Relaxed structures from a DFT study of HfN (Fm-3m); in tension along [111]

They can include metastable forms, forms that only their symmetry keeps from distorting, and reference structures, such as a clean host or a free molecule. Many lattices were held, and may come from another functional.

The crystal (HfN), relaxed in r2SCAN with its tensile strain held at 1% and its other strains free:
{"group": "R-3m", "cell": {"a": 3.188, "c": 7.912}, "sites": [["Hf", "3a", 0, 0, 0], ["N", "3b", 0, 0, 0.5]]}

The crystal (HfN), relaxed in r2SCAN with its tensile strain held at 2.5% and its other strains free:
{"group": "R-3m", "cell": {"a": 3.175, "c": 8.029}, "sites": [["Hf", "3a", 0, 0, 0], ["N", "3b", 0, 0, 0.5]]}

The crystal (HfN), relaxed in r2SCAN with its tensile strain held at 5% and its other strains free:
{"group": "R-3m", "cell": {"a": 3.153, "c": 8.225}, "sites": [["Hf", "3a", 0, 0, 0], ["N", "3b", 0, 0, 0.5]]}

The crystal (HfN), relaxed in r2SCAN with its tensile strain held at 7.5% and its other strains free:
{"group": "R-3m", "cell": {"a": 3.133, "c": 8.421}, "sites": [["Hf", "3a", 0, 0, 0], ["N", "3b", 0, 0, 0.5]]}

The crystal (HfN), relaxed in r2SCAN with its tensile strain held at 10% and its other strains free:
{"group": "R-3m", "cell": {"a": 3.116, "c": 8.617}, "sites": [["Hf", "3a", 0, 0, 0], ["N", "3b", 0, 0, 0.5]]}

The crystal (HfN), relaxed in r2SCAN with its tensile strain held at 12.5% and its other strains free:
{"group": "R-3m", "cell": {"a": 3.102, "c": 8.813}, "sites": [["Hf", "3a", 0, 0, 0], ["N", "3b", 0, 0, 0.5]]}

The crystal (HfN), relaxed in r2SCAN with its tensile strain held at 15% and its other strains free:
{"group": "R-3m", "cell": {"a": 3.091, "c": 9.008}, "sites": [["Hf", "3a", 0, 0, 0], ["N", "3b", 0, 0, 0.5]]}

The crystal (HfN), relaxed in r2SCAN with its tensile strain held at 17.5% and its other strains free:
{"group": "R-3m", "cell": {"a": 3.082, "c": 9.204}, "sites": [["Hf", "3a", 0, 0, 0], ["N", "3b", 0, 0, 0.5]]}

The crystal (HfN), relaxed in r2SCAN with its tensile strain held at 20% and its other strains free:
{"group": "R-3m", "cell": {"a": 3.075, "c": 9.4}, "sites": [["Hf", "3a", 0, 0, 0], ["N", "3b", 0, 0, 0.5]]}

The crystal (HfN), relaxed in r2SCAN with its tensile strain held at 22.5% and its other strains free:
{"group": "R-3m", "cell": {"a": 3.069, "c": 9.596}, "sites": [["Hf", "3a", 0, 0, 0], ["N", "3b", 0, 0, 0.5]]}

The crystal (HfN), relaxed in r2SCAN with its tensile strain held at 25% and its other strains free:
{"group": "R-3m", "cell": {"a": 3.066, "c": 9.792}, "sites": [["Hf", "3a", 0, 0, 0], ["N", "3b", 0, 0, 0.5]]}

The crystal (HfN), relaxed in r2SCAN with its tensile strain held at 27.5% and its other strains free:
{"group": "R-3m", "cell": {"a": 3.063, "c": 9.988}, "sites": [["Hf", "3a", 0, 0, 0], ["N", "3b", 0, 0, 0.5]]}

The crystal (HfN), relaxed in r2SCAN with its tensile strain held at 30% and its other strains free:
{"group": "R-3m", "cell": {"a": 3.063, "c": 10.183}, "sites": [["Hf", "3a", 0, 0, 0], ["N", "3b", 0, 0, 0.5]]}

The crystal (HfN), relaxed in r2SCAN with its tensile strain held at 32.5% and its other strains free:
{"group": "R-3m", "cell": {"a": 3.064, "c": 10.379}, "sites": [["Hf", "3a", 0, 0, 0], ["N", "3b", 0, 0, 0.5]]}

The crystal (HfN), relaxed in r2SCAN with its tensile strain held at 35% and its other strains free:
{"group": "R-3m", "cell": {"a": 3.066, "c": 10.575}, "sites": [["Hf", "3a", 0, 0, 0], ["N", "3b", 0, 0, 0.5]]}

The crystal (HfN), relaxed in r2SCAN with its tensile strain held at 37.5% and its other strains free:
{"group": "R-3m", "cell": {"a": 3.068, "c": 10.771}, "sites": [["Hf", "3a", 0, 0, 0], ["N", "3b", 0, 0, 0.5]]}

The crystal (HfN), relaxed in r2SCAN with its tensile strain held at 40% and its other strains free:
{"group": "R-3m", "cell": {"a": 3.073, "c": 10.967}, "sites": [["Hf", "3a", 0, 0, 0], ["N", "3b", 0, 0, 0.5]]}

The crystal (HfN), relaxed in r2SCAN with its tensile strain held at 45% and its other strains free:
{"group": "R-3m", "cell": {"a": 3.071, "c": 11.358}, "sites": [["Hf", "3a", 0, 0, 0], ["N", "3b", 0, 0, 0.5]]}

The crystal (HfN), relaxed in r2SCAN with its tensile strain held at 47.5% and its other strains free:
{"group": "R-3m", "cell": {"a": 3.066, "c": 11.554}, "sites": [["Hf", "3a", 0, 0, 0], ["N", "3b", 0, 0, 0.5]]}

The crystal (HfN), relaxed in r2SCAN with its tensile strain held at 50% and its other strains free:
{"group": "R-3m", "cell": {"a": 3.051, "c": 11.75}, "sites": [["Hf", "3a", 0, 0, 0], ["N", "3b", 0, 0, 0.5]]}

The crystal (HfN), relaxed in r2SCAN with its tensile strain held at 42.5% and its other strains free:
{"group": "R-3m", "cell": {"a": 3.07, "c": 11.163}, "sites": [["Hf", "3a", 0, 0, 0], ["N", "3b", 0, 0, 0.5]]}

The crystal (HfN), relaxed in PBEsol with its tensile strain held at 1% and its other strains free:
{"group": "R-3m", "cell": {"a": 3.175, "c": 7.878}, "sites": [["Hf", "3a", 0, 0, 0], ["N", "3b", 0, 0, 0.5]]}

The crystal (HfN), relaxed in PBEsol with its tensile strain held at 2.5% and its other strains free:
{"group": "R-3m", "cell": {"a": 3.161, "c": 7.995}, "sites": [["Hf", "3a", 0, 0, 0], ["N", "3b", 0, 0, 0.5]]}

The crystal (HfN), relaxed in PBEsol with its tensile strain held at 5% and its other strains free:
{"group": "R-3m", "cell": {"a": 3.139, "c": 8.19}, "sites": [["Hf", "3a", 0, 0, 0], ["N", "3b", 0, 0, 0.5]]}

The crystal (HfN), relaxed in PBEsol with its tensile strain held at 7.5% and its other strains free:
{"group": "R-3m", "cell": {"a": 3.119, "c": 8.385}, "sites": [["Hf", "3a", 0, 0, 0], ["N", "3b", 0, 0, 0.5]]}

The crystal (HfN), relaxed in PBEsol with its tensile strain held at 10% and its other strains free:
{"group": "R-3m", "cell": {"a": 3.101, "c": 8.58}, "sites": [["Hf", "3a", 0, 0, 0], ["N", "3b", 0, 0, 0.5]]}

The crystal (HfN), relaxed in PBEsol with its tensile strain held at 12.5% and its other strains free:
{"group": "R-3m", "cell": {"a": 3.086, "c": 8.775}, "sites": [["Hf", "3a", 0, 0, 0], ["N", "3b", 0, 0, 0.5]]}

The crystal (HfN), relaxed in PBEsol with its tensile strain held at 15% and its other strains free:
{"group": "R-3m", "cell": {"a": 3.075, "c": 8.97}, "sites": [["Hf", "3a", 0, 0, 0], ["N", "3b", 0, 0, 0.5]]}

The crystal (HfN), relaxed in PBEsol with its tensile strain held at 17.5% and its other strains free:
{"group": "R-3m", "cell": {"a": 3.065, "c": 9.165}, "sites": [["Hf", "3a", 0, 0, 0], ["N", "3b", 0, 0, 0.5]]}

The crystal (HfN), relaxed in PBEsol with its tensile strain held at 20% and its other strains free:
{"group": "R-3m", "cell": {"a": 3.057, "c": 9.36}, "sites": [["Hf", "3a", 0, 0, 0], ["N", "3b", 0, 0, 0.5]]}

The crystal (HfN), relaxed in PBEsol with its tensile strain held at 22.5% and its other strains free:
{"group": "R-3m", "cell": {"a": 3.051, "c": 9.555}, "sites": [["Hf", "3a", 0, 0, 0], ["N", "3b", 0, 0, 0.5]]}

The crystal (HfN), relaxed in PBEsol with its tensile strain held at 25% and its other strains free:
{"group": "R-3m", "cell": {"a": 3.046, "c": 9.75}, "sites": [["Hf", "3a", 0, 0, 0], ["N", "3b", 0, 0, 0.5]]}

The crystal (HfN), relaxed in PBEsol with its tensile strain held at 27.5% and its other strains free:
{"group": "R-3m", "cell": {"a": 3.044, "c": 9.945}, "sites": [["Hf", "3a", 0, 0, 0], ["N", "3b", 0, 0, 0.5]]}

The crystal (HfN), relaxed in PBEsol with its tensile strain held at 30% and its other strains free:
{"group": "R-3m", "cell": {"a": 3.041, "c": 10.14}, "sites": [["Hf", "3a", 0, 0, 0], ["N", "3b", 0, 0, 0.5]]}

The crystal (HfN), relaxed in PBEsol with its tensile strain held at 32.5% and its other strains free:
{"group": "R-3m", "cell": {"a": 3.041, "c": 10.335}, "sites": [["Hf", "3a", 0, 0, 0], ["N", "3b", 0, 0, 0.5]]}

The crystal (HfN), relaxed in PBEsol with its tensile strain held at 35% and its other strains free:
{"group": "R-3m", "cell": {"a": 3.041, "c": 10.53}, "sites": [["Hf", "3a", 0, 0, 0], ["N", "3b", 0, 0, 0.5]]}

The crystal (HfN), relaxed in PBEsol with its tensile strain held at 37.5% and its other strains free:
{"group": "R-3m", "cell": {"a": 3.043, "c": 10.725}, "sites": [["Hf", "3a", 0, 0, 0], ["N", "3b", 0, 0, 0.5]]}

The crystal (HfN), relaxed in PBEsol with its tensile strain held at 40% and its other strains free:
{"group": "R-3m", "cell": {"a": 3.043, "c": 10.92}, "sites": [["Hf", "3a", 0, 0, 0], ["N", "3b", 0, 0, 0.5]]}

The crystal (HfN), relaxed in PBEsol with its tensile strain held at 45% and its other strains free:
{"group": "R-3m", "cell": {"a": 3.036, "c": 11.31}, "sites": [["Hf", "3a", 0, 0, 0], ["N", "3b", 0, 0, 0.5]]}

The crystal (HfN), relaxed in PBEsol with its tensile strain held at 47.5% and its other strains free:
{"group": "R-3m", "cell": {"a": 3.026, "c": 11.505}, "sites": [["Hf", "3a", 0, 0, 0], ["N", "3b", 0, 0, 0.5]]}

The crystal (HfN), relaxed in PBEsol with its tensile strain held at 50% and its other strains free:
{"group": "R-3m", "cell": {"a": 3.009, "c": 11.7}, "sites": [["Hf", "3a", 0, 0, 0], ["N", "3b", 0, 0, 0.5]]}

The crystal (HfN), relaxed in PBEsol with its tensile strain held at 42.5% and its other strains free:
{"group": "R-3m", "cell": {"a": 3.038, "c": 11.115}, "sites": [["Hf", "3a", 0, 0, 0], ["N", "3b", 0, 0, 0.5]]}

The crystal (HfN), relaxed in RPBE with its tensile strain held at 1% and its other strains free:
{"group": "R-3m", "cell": {"a": 3.224, "c": 8.0}, "sites": [["Hf", "3a", 0, 0, 0], ["N", "3b", 0, 0, 0.5]]}

The crystal (HfN), relaxed in RPBE with its tensile strain held at 2.5% and its other strains free:
{"group": "R-3m", "cell": {"a": 3.21, "c": 8.119}, "sites": [["Hf", "3a", 0, 0, 0], ["N", "3b", 0, 0, 0.5]]}

The crystal (HfN), relaxed in RPBE with its tensile strain held at 5% and its other strains free:
{"group": "R-3m", "cell": {"a": 3.188, "c": 8.317}, "sites": [["Hf", "3a", 0, 0, 0], ["N", "3b", 0, 0, 0.5]]}

The crystal (HfN), relaxed in RPBE with its tensile strain held at 7.5% and its other strains free:
{"group": "R-3m", "cell": {"a": 3.169, "c": 8.515}, "sites": [["Hf", "3a", 0, 0, 0], ["N", "3b", 0, 0, 0.5]]}

The crystal (HfN), relaxed in RPBE with its tensile strain held at 10% and its other strains free:
{"group": "R-3m", "cell": {"a": 3.152, "c": 8.713}, "sites": [["Hf", "3a", 0, 0, 0], ["N", "3b", 0, 0, 0.5]]}

The crystal (HfN), relaxed in RPBE with its tensile strain held at 12.5% and its other strains free:
{"group": "R-3m", "cell": {"a": 3.139, "c": 8.911}, "sites": [["Hf", "3a", 0, 0, 0], ["N", "3b", 0, 0, 0.5]]}

The crystal (HfN), relaxed in RPBE with its tensile strain held at 15% and its other strains free:
{"group": "R-3m", "cell": {"a": 3.128, "c": 9.109}, "sites": [["Hf", "3a", 0, 0, 0], ["N", "3b", 0, 0, 0.5]]}

The crystal (HfN), relaxed in RPBE with its tensile strain held at 17.5% and its other strains free:
{"group": "R-3m", "cell": {"a": 3.12, "c": 9.307}, "sites": [["Hf", "3a", 0, 0, 0], ["N", "3b", 0, 0, 0.5]]}

The crystal (HfN), relaxed in RPBE with its tensile strain held at 20% and its other strains free:
{"group": "R-3m", "cell": {"a": 3.113, "c": 9.505}, "sites": [["Hf", "3a", 0, 0, 0], ["N", "3b", 0, 0, 0.5]]}

The crystal (HfN), relaxed in RPBE with its tensile strain held at 22.5% and its other strains free:
{"group": "R-3m", "cell": {"a": 3.109, "c": 9.703}, "sites": [["Hf", "3a", 0, 0, 0], ["N", "3b", 0, 0, 0.5]]}

The crystal (HfN), relaxed in RPBE with its tensile strain held at 25% and its other strains free:
{"group": "R-3m", "cell": {"a": 3.106, "c": 9.901}, "sites": [["Hf", "3a", 0, 0, 0], ["N", "3b", 0, 0, 0.5]]}

The crystal (HfN), relaxed in RPBE with its tensile strain held at 27.5% and its other strains free:
{"group": "R-3m", "cell": {"a": 3.104, "c": 10.099}, "sites": [["Hf", "3a", 0, 0, 0], ["N", "3b", 0, 0, 0.5]]}

The crystal (HfN), relaxed in RPBE with its tensile strain held at 30% and its other strains free:
{"group": "R-3m", "cell": {"a": 3.104, "c": 10.297}, "sites": [["Hf", "3a", 0, 0, 0], ["N", "3b", 0, 0, 0.5]]}

The crystal (HfN), relaxed in RPBE with its tensile strain held at 32.5% and its other strains free:
{"group": "R-3m", "cell": {"a": 3.106, "c": 10.495}, "sites": [["Hf", "3a", 0, 0, 0], ["N", "3b", 0, 0, 0.5]]}

The crystal (HfN), relaxed in RPBE with its tensile strain held at 35% and its other strains free:
{"group": "R-3m", "cell": {"a": 3.108, "c": 10.693}, "sites": [["Hf", "3a", 0, 0, 0], ["N", "3b", 0, 0, 0.5]]}

The crystal (HfN), relaxed in RPBE with its tensile strain held at 37.5% and its other strains free:
{"group": "R-3m", "cell": {"a": 3.113, "c": 10.891}, "sites": [["Hf", "3a", 0, 0, 0], ["N", "3b", 0, 0, 0.5]]}

The crystal (HfN), relaxed in RPBE with its tensile strain held at 40% and its other strains free:
{"group": "R-3m", "cell": {"a": 3.116, "c": 11.089}, "sites": [["Hf", "3a", 0, 0, 0], ["N", "3b", 0, 0, 0.5]]}

The crystal (HfN), relaxed in RPBE with its tensile strain held at 45% and its other strains free:
{"group": "R-3m", "cell": {"a": 3.114, "c": 11.485}, "sites": [["Hf", "3a", 0, 0, 0], ["N", "3b", 0, 0, 0.5]]}

The crystal (HfN), relaxed in RPBE with its tensile strain held at 47.5% and its other strains free:
{"group": "R-3m", "cell": {"a": 3.109, "c": 11.683}, "sites": [["Hf", "3a", 0, 0, 0], ["N", "3b", 0, 0, 0.5]]}

The crystal (HfN), relaxed in RPBE with its tensile strain held at 50% and its other strains free:
{"group": "R-3m", "cell": {"a": 3.095, "c": 11.882}, "sites": [["Hf", "3a", 0, 0, 0], ["N", "3b", 0, 0, 0.5]]}

The crystal (HfN), relaxed in RPBE with its tensile strain held at 42.5% and its other strains free:
{"group": "R-3m", "cell": {"a": 3.113, "c": 11.287}, "sites": [["Hf", "3a", 0, 0, 0], ["N", "3b", 0, 0, 0.5]]}
